RhPt2Zn in R-3m, (10-10) surface, 7.9 Å film by hybrid DFT (HSE06) -> density of states within about 0.2 eV of the Fermi energy 0.420 states/eV per atom, maximum local spin moment 1.555 Bohr magnetons
(100)-oriented Ni5Fe4 surface in No. 139, thickness t = 3.8 Å by DFT (r2SCAN) -> work function φ 3.99 eV
CdPb4Te5 in No. 12 by DSH -> computed maximum bandgap in the neighbourhood of the Fermi energy 0.711 eV, computed highest occupied to lowest unoccupied eigenvalue gap 0.711 eV
Sn2Se3 in P-3m1, sheet, 1 layer by HSE06+D3(BJ) (remark: doubtful: it includes the strain energy of another functional's geometry) -> E_f -0.33 eV/atom